MgO in Fm-3m, Ga on Mg's site next to Na on Mg's site, charge -1, spin 1/2, about C2v symmetry, nucleus: Na with 6 O at 2.21 to 2.23 Å, part of the defect, 2.89 Å from the atom with the most spin | r2SCAN on HSE06 geometries (remark: this charge is never the stable one; the isotropic part lacks core polarization) | isotropic part of the sodium-23 hyperfine tensor 2.70 MHz | b(²³Na) [A∥ = a + 2b] 0.35 MHz
Si(001)-2×1 with H termination, reaction GeH3SiH3(g) + H* → SiH3* + GeH4(g) (exchange with a surface group; the molecule's Si atom gives one of its own H atoms to the leaving group, and takes the surface's) at a surface Si atom, 2.36 nm² cell | HSE06-D3(BJ)//r2SCAN+rVV10 (remark: not checked against measurements) | E_ads before reaction (negative = bound) -0.53 eV | ΔE from infinitely separated reactants to infinitely separated products -0.27 eV | reaction energy from isolated reactants to adsorbed products (before desorption) -0.48 eV | energy required to desorb the gaseous product 0.21 eV
titanium aluminide (TiAl) in P4/mmm, tetragonal, L10 structure, in compression along [110], other stresses relaxed | r²SCAN (remark: past the first instability in r2SCAN) | length of the most stretched Ti–Ti bond at 14% compressive strain 2.842 Å | length of the most stretched Ti–Ti bond at 16% compressive strain 2.847 Å | length of the most stretched Ti–Ti bond at 18% compressive strain 2.856 Å | length of the most stretched Ti–Ti bond at 20% compressive strain 2.858 Å | length of the most stretched Ti–Ti bond at 22% compressive strain 2.868 Å | length of the most stretched Ti–Ti bond at 24% compressive strain 2.882 Å
cobalt disilicide (CoSi₂) in Fm-3m, cubic, migration of the phosphorus interstitial, at rest P takes a site of Co and pushes that atom out | RPBE on rescaled r2SCAN geometries (remark: not checked against measurements; reaching this path from the most stable site may cost more) | classical energy barrier to three-dimensional migration (no ZPE) 2.49 eV | migration energy E_m for three-dimensional diffusion including r2SCAN ZPE 2.49 eV
AlFI₂* → AlFI* + I* on D0₂₃-ZrAl₃(110), Al-terminated | harmonic transition-state theory on optB88-vdW//rev-vdW-DF2 (remark: the same calculation in rev-vdW-DF2 missed its lab check on barriers) | log10(k_1/s⁻¹), forward step, T = 200 °C 11.4 | log10(k_1/s⁻¹), forward step, T = 300 °C 11.6 | log10(k_1/s⁻¹), forward step, T = 400 °C 11.7 | base-10 logarithm of the per-site reverse rate constant in s⁻¹ at 300 °C and unit coverages 11.6 | log10 of the fraction of gas-phase collisions with the surface that lead to reaction at 300 °C 0.0
amorphous oxide with a metal composition of In:Ga:Zn = 1:1:4, O atom (neighbours Ga at 1.87 Å (which has 5 O), Zn at 2.02 Å (4 O), Ga at 2.10 Å (5 O), In at 2.25 Å (5 O)), defect-free, quenched sample 6 | r²SCAN (remark: not checked against measurements; a learned potential made the glass) | initial-state O 1s core-level binding energy shift relative to the O average in the defect-free film -0.13 eV
MgF₂ (bulk) in P42/mnm, etch reaction MgF2(s) + Htfac(g) → MgF(tfac)(g) + HF(g) (tfac = trifluoroacetylacetonate) | ωB97M-V//r2SCAN+rVV10 (remark: only r2SCAN+rVV10 has a lab check's verdict) | energy change of the overall reaction per etched atom 3.29 eV
amorphous In-Ga-O with In:Ga = 1:2, O atom (bonded to 1 In and 2 Ga; 2.58 Å from the defect) at interstitial H (charge -1; as H on metal; nearest metals In at 1.8 Å, In at 2.0 Å, Ga at 2.7 Å, Ga at 2.9 Å and Ga at 3.0 Å) | LAK on r2SCAN geometries (remark: such values missed their lab check; a learned potential made the glass; usually not the lowest form at this charge) | ¹⁷O quadrupolar coupling constant C_Q -4.68 MHz
clean amorphous Al₂O₃ surface, C atom (bonded to 3 H and C; one of 2 alike) of intact adsorbed acetylacetone (enol), coverage 0.90 per nm² | PBEsol ΔSCF on r2SCAN+rVV10 geometries (remark: not checked against measurements; one small patch, and a learned potential made the glass; at best metastable, as a reacted form is lower) | C 1s core-level shift relative to C bonded to 3 H and C in gas-phase Hacac, averaged over 2 such atoms -0.24 eV
N diffusion along the coincidence interface of Ru(0001) with O-terminated α-quartz SiO2(0001), matched at 13:4 surface cells, rotated by 13.9°, SiO2 strained by -0.9% and -0.9% | r²SCAN (remark: this method missed its lab check; an idealized interface; some host atoms leave their sites in the lowest form) | total activation energy for diffusion along [2-1-10] 2.09 eV | total activation energy for diffusion along [01-10] 2.09 eV | minimum activation energy over directions, referenced to bulk diffusion 1.08 eV | activation energy of the triple product sδD_gb minus that of bulk diffusion (easiest direction) -0.85 eV
zirconium-doped wurtzite AlN (6.25% of the cation sites) with 2.08% compensating cation vacancies, (0001) film at +1% biaxial strain, one quasi-random Al44Zr3N48 cell, uniform polarization reversal through the layered hexagonal structure | PBEsol (remark: the same calculation in r2SCAN+rVV10 missed its lab check; real films switch at far lower fields) | intrinsic coercive field from the maximum slope of the switching path, forward 23.4 MV/cm | E_c,int from the path's maximum slope, backward direction 23.4 MV/cm
reaction Hf(HCl)(NH2)Cp2Cl* → Hf(NH2)Cp2Cl* + HCl* on Hf/N-terminated HfN(100) | r2SCAN+rVV10//rev-vdW-DF2 (remark: the same calculation in rev-vdW-DF2 missed its lab check; an adsorbate's ring lies on the surface, and has nearly left its metal; only an estimate, as no saddle converged; a reactant or product has no intact minimum; further bonds break past the saddle) | forward barrier E_a,fwd, referenced to the adsorbed reactant 0.07 eV
amorphous In-Ga-O with In:Ga = 2:1, In atom (bonded to 6 O; 3.23 Å from the defect) at an O vacancy holding one H (charge +1; as H on metal; the missing O was bonded to 2 In and 1 Ga; nearest metals Ga at 1.9 Å, In at 2.1 Å, In at 2.4 Å, Ga at 3.0 Å and In at 3.1 Å) | HSE06 on r2SCAN geometries (remark: such values missed their lab check, which had only other elements; a learned potential made the glass) | ¹¹⁵In C_Q 299 MHz
clean, distorted cubic TaN(100) surface, C atom (bonded to H and 2 C, and to Ta of the surface; C-C 1.38 to 1.46 Å, C-surface Ta 2.74 Å; one of 2 alike) of intact adsorbed CoCp2, coverage 0.65 per nm² | r2SCAN ΔSCF on r2SCAN+rVV10 geometries (remark: not checked against measurements; the thin slab distorts; the surface is metastable, as it has a lower form; partly dissociated, with a bond stretched by over 18%; the slab is probably too thin, so it may be 0.4 eV off) | E_B(C 1s) + Φ(adsorbate-free surface) − E_B(C 1s of C bonded to 4 H in gas-phase CH₄) -3.06 eV | C 1s binding-energy shift excluding final-state relaxation, with the pre-adsorption surface work function added (reference: C bonded to 4 H in gas-phase CH₄) 0.98 eV | final-state (FS) term of the C 1s CLS (ref. C bound to 4 H in CH₄ gas, adsorbate-free surface WF added) -4.04 eV
Si₃N₄(0001) (β phase, NH₂: 6.0 nm⁻², NH: 6.0 nm⁻²), N atom (in C4H12N2Si; bonded to 2 C and Si; N-C 1.45 Å, N-Si 1.71 Å) of the adsorbed product of the step N-SiH(NMe2)2* + H → N-SiH(NMe2)(NMeCH2)* + H2 (earlier: SiH(NMe2)3 binds at N-H and loses NMe2 as HNMe2), coverage 0.67 per nm² | PBEsol ΔSCF on r2SCAN+rVV10 geometries (remark: its lab check passed, but had no case like this; the product may have lower forms) | binding energy E_b of the nitrogen 1s level with respect to the vacuum level of the surface without adsorbates (calibrated to one measured line) 402.82 eV | N 1s binding energy shift relative to the substrate peak 2.27 eV
α-cristobalite SiO₂(101) with a single-silanol density of 4.9 nm⁻², band of the O-H stretch of OH bonded to Hf and Si (one mode per cell) at the reacting site after the step O-HfBr3* + H2O → O-HfBr2(OH)* + HBr (earlier: HfBr4 binds at O-H and loses Br as HBr), 1.6 nm² cell | rev-vdW-DF2 (remark: such values missed their lab check in r2SCAN+rVV10; the product may have lower forms) | harmonic vibrational frequency 3628 cm-1
Ge(111):H (1 H per top Ge), etch step (*Ge)SiI3 + HF(g) → *GeH + SiI3F(g) (HF breaking the last Si-Ge back bond), 1.25 nm² cell | r2SCAN+rVV10 | newly formed Ge–H bond distance in the product state 1.54 Å
TiO₂ in the rutile structure with Dy on 2 of the Ti sites and 1 O site left vacant in 16 formula units, lowest arrangement found, stress-free, space group P1, the ideal rutile cell's axes a ≤ b | LDA (remark: the same calculation in r2SCAN+rVV10 missed its lab check; the rutile cell is partly reconstructed; the rutile cell can't hold a distortion that may lower it; the cell is polar, so this may be a frozen ferroelectric's response; undoped rutile TiO2 comes out much too soft) | wavenumber of the soft transverse optical phonon polarised along b 45 cm-1 | soft-mode fraction of the ionic dielectric constant along b 0.10
SnF₃-NHSn(OH)₃ + H₂O₂ reaction (aq, Sn–N cleavage, O–O retained, cluster model of oxidized Sn nitride surface), 3 further explicit waters, etchant at 1 mol/L, a path on which the metal first binds the new group | LC-ωPBE-D3(BJ)/SMD//B3LYP-D4 (remark: this method missed its lab check; the change with temperature is unreliable; the metal has fewer neighbors than in many solids, so may react far more easily than its film; the metal may hold too few waters; ωB97M-V's barriers on metals are below measured ones; forms with a further bridge, which can be much lower, were left out) | common logarithm of the transition-state theory (TST) rate per bond per second in 1 molar etchant at 80 °C -0.3
the gas-phase dissociative electron attachment e⁻ + MoCl2(NCMe) → MoCl(NCMe)⁻ (rearranged) + Cl, NCMe: acetonitrile | B2GP-PLYP-D3(BJ)//ωB97X-D3(BJ) (remark: not checked against measurements) | thermochemical threshold at 0 K 2.84 eV
near-interface O vacancy at SiO₂ on fully relaxed Si₀.₅Ge₀.₅(001), 0.1 Å into the Si0.5Ge0.5 from interface 1, total charge 0, reaction: Si-Si + H2 → Si-H + H-Si | r2SCAN + harmonic transition-state theory (remark: one path at one site in one model; only H's modes are counted; no tunnelling; not checked against measurements) | reverse H/D kinetic isotope effect at 125 °C 3.1 | reverse H/D kinetic isotope effect at 400 °C 2.1
amorphous In-Ga oxide (In:Ga = 1:5), O atom (bonded to 1 In and 2 Ga; 2.87 Å from the defect) at interstitial H (charge +1; as a hydroxyl; nearest metals Ga at 2.5 Å, In at 2.6 Å, Ga at 2.6 Å, In at 2.6 Å and Ga at 2.7 Å) | r²SCAN (remark: such values missed their lab check; a learned potential made the glass) | ¹⁷O quadrupolar coupling constant C_Q 5.98 MHz | quadrupolar asymmetry 0.57
an O vacancy near the interface of SiO2 on Si0.75Ge0.25(001) strained to Si, 2.0 Å into the amorphous SiO2 from interface 1, total charge 0, reaction: Si-Si + NH3 → Si-NH2 + H-Si | RPBE (remark: one path at one site in one model; an end point may not be fully relaxed; may include a change elsewhere in the stack; more than one step, with one saddle converged; not checked against measurements) | apparent reaction barrier measured from the isolated neutral site and gaseous NH₃ 1.81 eV
Al5W in P6322, interstitial C next to a vacancy of Al, vacancy on the 2b Al site | PBEsol (remark: not checked against measurements) | formation energy relative to the most stable C site in the extreme Al-rich limit, where a native defect has zero formation energy 1.49 eV | formation energy relative to the most stable C site in the extreme W-rich limit, where a native defect has zero formation energy 1.00 eV | defect formation energy relative to the lowest-energy C site, with chemical potentials halfway between their extremes 1.24 eV
ferroelectric orthorhombic hafnia, strontium substituting for hafnium (SrHf), net spin 2 μB at charge +2 and 1 μB at charge +1, in a metastable form at charge +1 | r²SCAN (remark: the same atoms are lower as another defect; one charge would lose its carrier to a band) | configuration coordinate displacement ΔQ for the +2/+1 transition 2.94 amu^½ Å | largest atom displacement on changing charge state, +2/+1 0.24 Å
a single Mn adatom on Ta(110) under 1.5% of biaxial tension | r2SCAN+rVV10 | shortest adatom–Ta bond length at the global-minimum site 2.65 Å | h_ad at the global-minimum site (zero at the clean surface's outermost atom) 1.97 Å | Bader partial charge at the energetically preferred site -0.04 e | size of the adatom's Hirshfeld spin moment at its lowest-energy binding site 4.15 μB
wurtzite aluminum nitride in P6₃mc, hexagonal, germanium substituting for aluminum paired with a nitrogen vacancy (GeAl–VN), charge -3, spin 1/2, about Cs symmetry, nucleus: N with 4 Al at 1.80 to 2.14 Å, 3.0 Å from the atom with the most spin | HSE06 | spin-up minus spin-down p occupation in the atom's PAW sphere 0.013 electrons
gaseous Hg2I4, the dimer of HgI2, from the crystal with space group P42/nmc, 8 formula units per primitive cell | rev-vdW-DF2 | dipole moment 0.00 D | lowest harmonic frequency ω_min 7 cm-1
MgZnO₂, Pmc2₁ phase, with 6.25% of Mg replaced by Si (1.3 × 10^21 cm^-3), ordered alloy, periodic array of neutral dopants, at the undoped r2SCAN lattice, no spin-orbit coupling | r²SCAN (remark: not checked against measurements) | doping-induced valence band edge shift (aligned at the host cores) -0.067 eV | Bloch character retained by the valence band edge 87 % | silicon character of the valence band edge 0.1 % | ΔE_CBM (doped minus undoped, host cores aligned) -0.196 eV | band-unfolding weight of the CBM state 96 % | Si character of the CBM 1.3 %
bare Al(111), C atom (in C5H7O2; bonded to H and 2 C) of the adsorbed product of the step Cu(acac)2 → Cu(acac)* + acac*, coverage 0.91 per nm² | PBEsol ΔSCF on r2SCAN+rVV10 geometries (remark: its lab check passed, but had no case like this; the product may have lower forms) | C 1s binding energy (referenced to the Fermi level, calibrated to one measured line) 284.37 eV
CO₂/Si-terminated Mo₃Si(110) with an O precoverage of 17.0 nm⁻², 1.35 nm² cell | r2SCAN+rVV10//rev-vdW-DF2 (remark: the same calculation in rev-vdW-DF2 missed its lab check on clean surfaces; the surface itself rearranges; the layer rearranges into a lower form than its reference; an adsorbed state may be short-lived; the layer has a lower arrangement that the search missed; the search may have missed a lower arrangement of the layer; may include a further rebuilding of the surface) | adsorbate binding energy (negative = attractive) -0.37 eV
amorphous In-Zn-O with In:Zn = 1:3, O atom (bonded to 2 In and 2 Zn; 2.73 Å from the defect) at interstitial H (charge +1; as a hydroxyl; nearest metals Zn at 2.4 Å, Zn at 2.5 Å, In at 2.6 Å, In at 2.7 Å and In at 2.7 Å) | r²SCAN (remark: not checked against measurements; a learned potential made the glass; without the cell's charged background, about 0.2 eV higher per unit of positive charge; with the core hole its sign may differ) | initial-state O 1s core-level binding energy shift relative to the O average in the defect-free film -0.14 eV | initial-state ΔBE(O 1s) vs. the same atom without the defect 0.01 eV